DFT-r2SCAN gives Au3F7Fe (space group No. 65) (remark: doubtful: two programs disagree under PBEsol) an optical constant k at λ = 193 nm of 0.685.

vdW-DF-cx predicts that MoWIr2Co4 (space group Amm2) has a magnetic moment of 0.12 Bohr magnetons per atom.

GW (G₀W₀@r2SCAN) gives C8H18N2O4 (space group C2/m) (at 2 GPa) a calculated band gap E_g of 8.05 eV.

DFT-r2SCAN predicts that NbCrMo2C2N2 (space group P-3m1) (+1.5% uniaxial strain along [11-20]) has a mean strain normal to the load axis of -0.341 %.

DFT-r2SCAN predicts that MoMnAs (space group P-43m) (+1.5% uniaxial strain along [110], other dimensions held) has an avg. NN distance r_NN of 2.441 Å, a shortest Mn–neighbor distance in the first coordination shell of 2.374 Å and a maximum first-shell bond length around manganese of 2.566 Å.

rSCAN predicts that Co4Fe3Pd (space group No. 187) has a magnetic moment of 1.98 Bohr magnetons per atom.

DFT-r2SCAN predicts that Al8CuGa4PtY2 (space group No. 139) has a formation energy per atom of -0.55 eV atom⁻¹.

DFT-r2SCAN predicts that ordered ScSi1.25Ge0.75 (space group No. 8) has a cell volume per atom of 17.4 Å³/atom.